Calculated properties

MoPbSe3 (No. 28) was studied in HSE06, where its calculated minimum direct band gap equals 1.10 eV. Within r²SCAN, OsSi2 (Cmce) is found to have a cell volume per atom of 14.1 Å³ per atom. Within r²SCAN, Au3Pt (No. 166) is found to have a calculated E_g of 0.00 eV. LiBiO2 (P4mm) was studied in optB86b-vdW, where its volumetric mass density equals 7.32 g/cm³ and its decomposition energy ΔE_d (compound minus competing phases) equals 75 meV per atom. Mn5O32Re6Sr6 (No. 148) was studied in r²SCAN+U (remark: the magnetic order is undecided), where its maximum local magnetic moment equals 4.16 Bohr magnetons, its spontaneous magnetization equals 0.08 T and its min(E_non-FM) − E_FM equals -10 meV per magnetic atom. Within an independent-particle absorption spectrum (r²SCAN, shifted to HSE06's gap), Cs3Mo2O8Tl (No. 164) (gap: HSE06, wavelength: 589, thickness: 500) is found to have an Abbe number of 32.6. Within the RPA on formation and cohesion (on PBEsol's orbitals), L21 Cu2GaSc is found to have a RPA cohesive energy of 3.59 eV atom⁻¹ and a RPA-calculated E_form of -0.41 eV atom⁻¹. ErIr2In (P63/mmc) was studied in r²SCAN (remark: 4f moments left out), where its magnetic moment per atom equals 0.00 Bohr magnetons per atom.